Calculated properties

With r2SCAN molecular dynamics, we obtain for the recoil ejection of Hf from the surface of rearranged form of bare monoclinic HfO2(001) (kick along the outward normal to the Hf atom, which has 5 Hf-O bonds to the surface and lies 0.92 Å below the highest atom, 1.06 nm² cell at 0 K, one trajectory after a recoil of 15.09 eV) (remark: may be off, as the trajectory didn't conserve energy well) a maximum attractive force on the departing Hf atom of 5.57 eV/Å, a vertical rise Δz of Hf at maximum force of 2.37 Å, an ejection angle from the surface normal as the HfO$_{2}$ clears the surface of 23 degrees, an in-plane translational energy of HfO$_{2}$ on leaving the surface of 0.27 eV, an internal kinetic energy of HfO$_{2}$ at the moment of escape of 0.40 eV and an E$_{k}$(slab) when the HfO$_{2}$ gets clear of the surface of 1.55 eV.